{"compound": "substitutional Br at the Nb site 4.1 Å below the Si-terminated NbSi₂(101̄2) surface", "system": "Br displaced from the lattice site after relaxation", "method": "rev-vdW-DF2", "remark": "a host atom moved far off its site", "height of Br above the clean surface's top atoms [Å]": -3.18, "displacement of Br from the lattice site [Å]": 1.12, "distance from Br to the nearest Si [Å]": 2.51, "distance from Br to the nearest Nb [Å]": 2.71, "Bader charge of Br [e]": -0.58, "largest displacement of a host atom [Å]": 1.31}
{"compound": "Br in place of one Mo atom 0.7 Å below the Mo(111) surface", "system": "Br relaxes off the site", "method": "rev-vdW-DF2", "height of Br above the clean surface's top atoms [Å]": 1.25, "displacement of Br from the lattice site [Å]": 1.97, "distance from Br to the nearest Mo [Å]": 2.75, "Bader charge of Br [e]": -0.58, "largest displacement of a host atom [Å]": 0.19}
{"compound": "Br in place of one Rh atom 2.2 Å below the stepped Rh(211) surface", "method": "rev-vdW-DF2", "height of Br above the clean surface's top atoms [Å]": -1.72, "displacement of Br from the lattice site [Å]": 0.56, "distance from Br to the nearest Rh [Å]": 2.42, "Bader charge of Br [e]": -0.03, "largest displacement of a host atom [Å]": 0.22}
{"compound": "substitutional Br at the Si site 2.1 Å below the Sc-terminated ScSi(010) surface", "system": "axes c < a < b", "method": "rev-vdW-DF2", "height of Br above the clean surface's top atoms [Å]": -2.50, "displacement of Br from the lattice site [Å]": 0.43, "distance from Br to the nearest Sc [Å]": 2.53, "Bader charge of Br [e]": -0.96, "largest displacement of a host atom [Å]": 0.36}